First-principles data

crystal & symmetry & theory & result \\
\hline
tetragonal MgAuZn2 & I4/mmm, No. 139 & PBEsol & C13 79.52 GPa; C33 118.7 GPa; C44 49.81 GPa; direction-averaged ωp 6.795 eV; ħω_p,ab 7.315 eV; intraband plasma energy for polarisation parallel to the c axis 5.614 eV \\
tetragonal Cu3AgCl4 & I-42m, No. 121 & PBEsol & C13 52.60 GPa; C33 60.67 GPa; C44 0.90 GPa; ν_VRH 0.473 \\
HfTi2SnC4 & P3m1 & PBEsol & C13 118.7 GPa; C33 164.0 GPa; C44 58.24 GPa; ν_VRH 0.352; aggregate compressional wave velocity VP 5.818 km s⁻¹; shear sound speed (polycrystalline) 2.781 km s⁻¹ \\
rhombohedral ScIn3S6 & R3, No. 146 & PBEsol & C13 58.36 GPa; C33 113.3 GPa; C44 24.23 GPa; ν_VRH 0.353; aggregate compressional wave velocity VP 5.143 km s⁻¹; shear sound speed (polycrystalline) 2.449 km s⁻¹ \\